| Crystal | Symmetry | Functional | ρλ product along the least favorable axis [×10⁻¹⁶ Ω m²] |
|---|---|---|---|
| CoRh2 | P-3m1 | r²SCAN | 18.4 |